Calculated properties

## In₆TeS₂Se₃, 2D sheet, biaxial strain ε∥ = +1.2%
HSE06@PBE results
computed band gap: 1.92 eV

## ordered CoGe₀.₂₅Si₀.₇₅ [R3, no. 146], -2.25% biaxial strain parallel to (0001)
GGA-PBE results
strain normal to the (0001) plane: 1.903 %

## In2AuSb3 [P-3m1]
GGA-PBEsol results
bulk modulus: 56 GPa

## PbSi₃Ge₄ [P3m1, no. 156], -1.5% biaxial strain parallel to (0001)
MACE-MPA-0 (machine-learned potential) results
energy relative to the unstrained cell: 3.775 meV/atom
mean in-plane stress, positive in tension: -1.692 GPa